## the transition state of the gas-phase protolysis Zn(C2H5)2 + CH3OH → Zn(C2H5)(CH3O) + C2H6, singlet path
ωB97X-D3(BJ) results
d(Zn–C) of the breaking bond: 2.20 Å
Mayer bond index of the breaking Zn···C bond: 0.53
d(H–O) of the breaking bond: 1.22 Å
Mayer bond index of the breaking H···O bond: 0.42
bond-forming Zn···O distance: 2.02 Å
MBO of the forming Zn–O bond: 0.41

## a fault with a vector of about [0 -0.5 0.33], which began as the Mo-rich antiphase boundary on (0 0 1) with displacement vector 1/3[0 0 1] in C11b MoSi2
r2SCAN meta-GGA results
remark: not checked against measurements; it slid to another displacement vector as it relaxed
γ$_{APB}$, Δμ_Si = 0 relative to elemental Si: 1.989 J/m^2